DFT results

Within r2SCAN on HSE06 geometries, the (Sn_Si + Nᵢ) complex in diamond cubic silicon in No. 227 (charge 0, spin 1/2, about Cs symmetry, nucleus: Si with 1 N at 1.76 Å and 3 Si at 2.33 to 2.44 Å, 3.05 Å from the atom with the most spin) (remark: sensitive to the k-mesh; the isotropic part lacks core polarization) is found to have an isotropic hyperfine interaction with the ²⁹Si nucleus of -46.0 MHz and a ²⁹Si dipolar hyperfine coupling T (A∥ = a_iso + 2T) of -0.54 MHz. Within HSE, interstitial F next to interstitial O in 4H-SiC in P63mc (4H polytype, charge 0, spin 1/2, about Cs symmetry, nucleus: Si with 1 O at 1.76 Å and 4 C at 1.83 to 2.22 Å, 2.22 Å from the atom with the most spin) (remark: this charge is never the stable one; the isotropic part lacks core polarization) is found to have an isotropic hyperfine interaction with the ²⁹Si nucleus of 23.5 MHz and a ²⁹Si dipolar hyperfine coupling T (A∥ = a_iso + 2T) of -1.83 MHz.